Computed values

crystal; space group; method; result
Ba5Pt5Zn2; C2/m; r²SCAN; "nearest-neighbour Pt–Zn distance 2.56 Å; shortest Pt–Pt bond length 2.79 Å; nearest-neighbour Ba–Pt distance 3.17 Å"
Mg14NiCoO16; P4/mmm; r2SCAN+U shifted to the HSE06 gap; "direct-transition absorption onset at α = 1 × 10⁴ cm⁻¹ 5.33 eV; calculated optical absorption onset relative to Eg 0.66 eV; direct-transition absorption onset at α = 10 × 10⁴ cm⁻¹ 5.61 eV; absorption coefficient at 589 nm from direct transitions 0.00 per μm; ideal solar cell efficiency η (thickness L = 0.5 μm, direct absorption) 0.0 %"